{"formula": "Ca2HfZrSbP3", "sg": "Pm", "case": "at 4 GPa", "xc": "HSE06", "near-Fermi-level density of states (DOS, window half-width ≈ 0.2 eV) [states/eV per atom]": 0.112}
{"formula": "ZrTe4", "sg": "P4/mcc", "xc": "HSE06", "near-Fermi-level density of states (DOS, window half-width ≈ 0.2 eV) [states/eV per atom]": 0.126}
{"formula": "Hf2GeSb3", "sg": "P-4m2", "xc": "r2SCAN+SOC", "near-Fermi-level density of states (DOS, window half-width ≈ 0.2 eV) [states/eV per atom]": 0.307}
{"formula": "TiBiS2", "sg": "P-6m2", "xc": "rSCAN", "near-Fermi-level density of states (DOS, window half-width ≈ 0.2 eV) [states/eV per atom]": 0.295, "Fermi velocity averaged over the Fermi surface [10⁵ m/s]": 7.120, "spin polarization around the Fermi energy [%]": 2.31, "max. atomic spin moment m_s [μ_B]": 0.689}